First-principles data

transition-state theory on RPBE//r²SCAN+rVV10 run on clean m-ZrO2(-111), ligand transfer O* + Hacnac → O-H* + acnac* (acnac = 4-iminopent-2-en-2-olate), which hands acnac to a top Zr atom (originally bonded to 6 O), cell area 1.33 nm² (remark: not checked against measurements; the barrier may be largely the molecule's release from another site) finished: base-10 logarithm of the forward rate constant in s⁻¹ at 150 °C, with the adsorbed state as the initial state = 7.6, base-10 logarithm of the forward rate constant in s⁻¹ at 250 °C, with the adsorbed state as the initial state = 8.6, base-10 logarithm of the forward rate constant in s⁻¹ at 350 °C, with the adsorbed state as the initial state = 9.3
HSE06 on r²SCAN+rVV10 geometries run on gallium-doped AlN, rocksalt phase, doping level 33.3% of cation sites, zero pressure, one Al32Ga16N48 SQS (remark: the same calculation in r2SCAN+rVV10 missed its lab check) finished: energy referenced to the wurtzite polymorph = 551.5 meV per formula unit
HSE06 on r²SCAN geometries run on amorphous InGaO_x (In/Ga = 1/1), O atom (bonded to 2 In and 1 Ga; to 3 In and 1 Ga without the defect; 1.67 Å from the defect) at an O vacancy (charge +2; the missing O was bonded to 3 In; nearest metals In at 1.9 Å, In at 2.3 Å, In at 2.4 Å, In at 3.1 Å and Ga at 3.2 Å) (remark: such values missed their lab check; a learned potential made the glass; the sign means little, as η is near 1) finished: C_Q (e²qQ/h) of ¹⁷O = 4.87 MHz
a collision-limit estimate on CCSD(T)//PBE0-D3(BJ) run on gas-phase reaction GeH2(CO) → GeH2 + CO (remark: not checked against measurements) finished: log10 of the upper limit to the high-pressure-limit rate constant (s⁻¹) at 200 °C = 9.7, log10 of the upper limit to the high-pressure-limit rate constant (s⁻¹) at 300 °C = 10.9, log10 of the upper limit to the high-pressure-limit rate constant (s⁻¹) at 400 °C = 11.7
ωB97M-V/C-PCM//B3LYP-D4 with no outer waters run on the aqueous half-reaction [MoF(OH)3(H2O)2] + H⁺ + e⁻ ⇌ [MoF(OH)2(H2O)3] (remark: the same calculation in ωB97M-V/SMD missed its lab check) finished: standard electrode potential vs SHE = -0.36 V
PBE0-D3(BJ) on r²SCAN+rVV10 geometries run on Si28B24N54C8H10 model of amorphous SiBCN with 8 at.% hydrogen, one H2 molecule, site of lowest insertion energy in one supercell, nearest atom of the unperturbed glass 2.82 Å from its center, tightest contact H–H 2.68 Å (remark: not checked against measurements; the glass is a bond-switching model; for the intact gas, which may also react with the glass) finished: incorporation energy E_inc (free-gas reference, negative means bound) = -0.20 eV
ωB97M-V//ωB97X-D3(BJ) run on gas-phase dissociation TaCl3(OMe)⁺ → TaCl3 + OCH3⁺ (rearranged) (remark: not checked against measurements; a ground state's spin is unsure; spin-contaminated) finished: 0 K dissociation energy = 5.07 eV
optB88-vdW//rev-vdW-DF2 run on decomposition of chemisorbed or physisorbed Hf(NH)Br to surface-bound Hf(NH) and Br on Hf/N-terminated HfN(100) (remark: this method puts whole depositions too far uphill; the program warned about an electronic state) finished: ΔrE for separately adsorbed species = 0.78 eV
r²SCAN molecular dynamics run on MoS2, lattice Mo atom given an initial recoil energy, 2H polytype, bonded to 6 S, 150-atom cell at 0 K, at r2SCAN+rVV10's lattice, kicked about 3° off the line of one of its bonds, towards that neighbour, 3° from pointing at a bonded neighbour, 130° from the c axis, on a line that passes 0.1 Å from the S atom 2.4 Å ahead, one trajectory after a recoil of 17.2 eV finished: PKA kinetic energy at t = 67.49 fs = 0.83 eV, PKA kinetic energy at t = 103.96 fs = 1.00 eV, PKA kinetic energy at t = 151.62 fs = 0.11 eV, PKA kinetic energy at t = 231.18 fs = 0.30 eV, PKA kinetic energy at t = 342.65 fs = 0.09 eV
LAK + defect scattering theory run on TiSi [Pnma], substitutional germanium on the silicon site (Ge_Si) (remark: not checked against measurements; only the initial slope, as a whole at.% may add far less) finished: Δρ0,avg/c in the dilute limit = 0.852 μΩ cm per at.%
DD-r²SCAN run on InGaZnO4 [P2/m], fluorine–lithium complex (F_O–Li_Zn), cation-ordered structure, lowest-energy configuration for each charge state (remark: not checked against measurements) finished: donor level (+/0) above Ev = 0.76 eV, pressure coefficient of the (+1/0) charge transition level with respect to the valence band edge = -23 meV/GPa, linear pressure coefficient of E_CBM − ε(+1/0) = 46 meV/GPa
transition-state theory on rev-vdW-DF2//r²SCAN+rVV10 run on bare TiN(100), reaction HexSH → C6H13S* + H* (by S-H scission, on the surface's metal atoms; HexSH = hexanethiol), 1.16 nm² cell, gas at 10 Pa (remark: this method missed its lab check on sticking probabilities; a structure isn't fully relaxed; crowded by its periodic images; with estimated vibrations) finished: Arrhenius activation energy at 250 °C, relative to the adsorbed state = 0.52 eV, log10 of the surface reaction rate constant relative to the adsorbed state, k in s⁻¹, T = 250 °C = 7.7, lg(k_rev/s⁻¹), T = 250 °C = 5.7, log10 of the reactive uptake coefficient at 250 °C = -0.9
HSE06 on r²SCAN geometries run on amorphous InGaO_x (In/Ga = 1/2), Ga atom (neighbours O at 1.85, 1.87 and 1.90 Å; nearest metal Ga at 2.90 Å; 1.52 Å from the defect) with the most spin in its sphere at an O vacancy (charge +1; the missing O was bonded to 1 In and 2 Ga; nearest metals Ga at 1.5 Å, Ga at 1.9 Å, In at 2.4 Å, Ga at 3.5 Å and Ga at 3.5 Å) (remark: a learned potential made the glass; this form is never the stable one in HSE06) finished: integrated s spin density within the atom's PAW sphere = 0.073 electrons, atomic p spin population (PAW sphere) = 0.085 electrons, on-site d spin population (PAW sphere) = 0.013 electrons
a collision-limit estimate on CCSD(T)//PBE0-D3(BJ) run on gas-phase reaction InMe2(NH2) → InMe2 + NH2 (remark: not checked against measurements) finished: log10 of the upper limit to the high-pressure-limit rate constant (s⁻¹) at 200 °C = -17.4, log10 of the upper limit to the high-pressure-limit rate constant (s⁻¹) at 300 °C = -11.2, log10 of the upper limit to the high-pressure-limit rate constant (s⁻¹) at 400 °C = -6.9
ωB97X-D3(BJ) run on gaseous SnH3(OSiMe3), name: trihydrido(trimethylsiloxo)tin finished: Hirshfeld atomic charge of Sn = 0.51 e, Hirshfeld charge of each terminal hydrogen attached directly to the central tin = -0.09 e, Hirshfeld charge on the trimethylsiloxo ligand = -0.26 e
LAK run on orthorhombic Ni2Si (remark: not checked against measurements) finished: Sharvin conductance per unit area through the (001) plane = 0.592 ×10¹⁵ S/m², Sharvin conductance per unit area through the (100) plane = 0.663 ×10¹⁵ S/m², Sharvin conductance per unit area through the (010) plane = 0.624 ×10¹⁵ S/m², Sharvin conductance per unit area through the (110) plane = 0.658 ×10¹⁵ S/m², Sharvin conductance per unit area through the (101) plane = 0.667 ×10¹⁵ S/m², Sharvin conductance per unit area through the (011) plane = 0.621 ×10¹⁵ S/m²
PBE0-D3(BJ) on r²SCAN+rVV10 geometries run on hydrogenated amorphous silicon carbonitride (SiCN:H) with 39% H (modelled as Si36N22C28H54), reaction Si-C + NH3 → Si-NH2 + H-C of one molecule with one Si-C bond, at one 1.85 Å bond picked as typical, with the attacked Si bonded to 1 H, 1 N and 2 C, and the leaving C to 1 H and 3 Si at angles of 106°, 110° and 116° to the bond (remark: the glass is a bond-switching model) finished: computed E_LUMO − E_HOMO at Γ for the starting cell without the molecule = 5.67 eV, computed Γ–Γ gap of the periodic cell at the reactant-complex geometry = 5.66 eV, computed band gap Eg at Γ for the transition structure = 5.61 eV, computed cell bandgap at the Γ point after the reaction = 5.68 eV
GGA-PBEsol run on rock-salt MgO with 4 Be for Mg in 16 formula units, lowest arrangement found, stress-free, space group Pmn21, pseudocubic axes a ≤ b ≤ c (remark: not checked against measurements; includes local shifts around the defects) finished: average Mg polar off-centering along a = 0.082 Å, site-averaged Mg polar displacement δb = 0.082 Å, mean Mg polar displacement ⟨uc⟩ = 0.000 Å, ionic contribution to the polarization based on formal charges = 41.8 μC cm⁻²
PBE0-D3(BJ) run on the gas-phase reaction InCl2(NHiPr) → InHCl2 + HN=CMe2 (remark: not checked against measurements) finished: ΔH_298K for the reaction = 86.8 kJ mol⁻¹, entropy of reaction at 298 K and 1 bar = 170 J/(mol K)
optB88-vdW//rev-vdW-DF2 run on surface reaction Ru(PF2)2(PF3)2_ads → Ru(PF2)2(PF3)_ads + PF3_ads over Ru(0001) (remark: the same calculation in rev-vdW-DF2 missed its lab check) finished: activation barrier relative to the adsorbed reactant = 0.68 eV
ωB97M-V//r²SCAN+rVV10 run on amorphous SiO2 with 4.1 OH/nm², reaction [C4H9O3P]H* + HfI4 → [C4H9O3P]HfI3* + HI at a full inhibitor layer of butylphosphonic acid (bound by BuPO3H2 + OH* → PC4H10O3* + H2O; 3.4 per nm²), supercell area of 1.45 nm² (remark: not checked against measurements; one patch of a glass that a learned potential made; the slab has a lower form) finished: apparent barrier (transition state vs. separated reactants) = -1.77 eV, Ea from the adsorbed state = 0.36 eV
HSE run on Si, nickel at a substitutional site (Ni_Si), charge -1, spin 1/2, about Cs symmetry, nucleus: Si with 1 Ni at 2.27 Å and 3 Si at 2.35 to 2.39 Å, 2.27 Å from the atom with the most spin, mean of 2 alike (remark: not the lowest state that a search found; the ground state is unsure; the isotropic part lacks core polarization) finished: ²⁹Si isotropic hyperfine coupling constant = -105 MHz, ²⁹Si dipolar hyperfine coupling T (A∥ = a_iso + 2T) = -8.34 MHz
HSE run on cristobalite-like GeSe2 [I-42d], boron interstitial (B_i) (remark: a lower state may be missing; the guest may have taken a host atom's site; the host's gap may be too narrow; this method missed its lab check) finished: double donor level (2+/+) above Ev = 0.48 eV, double donor level (2+/+) below Ec = 2.00 eV
r²SCAN on HSE06 geometries run on 4H-SiC [P6_3mc], magnesium–vacancy complex (Mg_Si–v_Si), 4H polytype, charge +1, spin 3/2, on the quasi-cubic site of Si and the quasi-cubic site of Si, about C1 symmetry, nucleus: Si with 4 C at 1.85 to 1.90 Å, 1.85 Å from the atom with the most spin (remark: a state with opposed spins is lower; the ground state is unsure) finished: net unpaired spin inside the atomic Voronoi polyhedron = 0.009 electrons